Computed values

Task: estimate the r2SCAN+rVV10 result for Lu2Cs3Cl9 (R-3c).
Answer: Cs-site Vzz -1.75 ×10²¹ V/m², EFG asymmetry parameter η at the Cs site 0.49, abs(CQ) for Cs 0.145 MHz, highest Cs NQR frequency 0.030 MHz, Lu-site Vzz 6.39 ×10²¹ V/m² and EFG asymmetry parameter η at the Lu site 0.00

Q: What does r2SCAN+U give for CrPbF4 (I4/mcm)?
A: The Pb-site Vzz is 4.18 ×10²¹ V/m², the EFG asymmetry parameter η at the Pb site is 0.00, the Cr-site Vzz is 1.03 ×10²¹ V/m², the EFG asymmetry parameter η at the Cr site is 0.75, the abs(CQ) for Cr is 3.73 MHz and the highest Cr NQR frequency is 2.03 MHz.

Task: estimate the r2SCAN result for RuFe3Y2 (P6_3/mmc).
Answer: Y-site Vzz -1.54 ×10²¹ V/m², EFG asymmetry parameter η at the Y site 0.00, Fe-site Vzz -5.10 ×10²¹ V/m², EFG asymmetry parameter η at the Fe site 0.12, Ru-site Vzz -6.03 ×10²¹ V/m² and EFG asymmetry parameter η at the Ru site 0.00

Task: estimate the r2SCAN result for Th2MnN4 (I4/mmm).
Answer: Mn-site Vzz 7.04 ×10²¹ V/m², EFG asymmetry parameter η at the Mn site 0.03, abs(CQ) for Mn 56.2 MHz, highest Mn NQR frequency 16.9 MHz, Th-site Vzz -24.7 ×10²¹ V/m² and EFG asymmetry parameter η at the Th site 0.02